First-principles data

GaCuNiLa (space group #160)
functional: MS-B86bl
density of states N(E) averaged over approximately E_F ± 0.2 eV: 0.694 states/eV per atom
⟨v_F⟩: 3.936 10⁵ m/s

SnPt2Y, (10-10) film, about 12 Å thick
functional: HISS
density of states N(E) averaged over approximately E_F ± 0.2 eV: 0.318 states/eV per atom